Simulation summary

Ga2AsN [P-4m2] by r²SCAN+D3(BJ) → average volume per atom 16.4 A^3/atom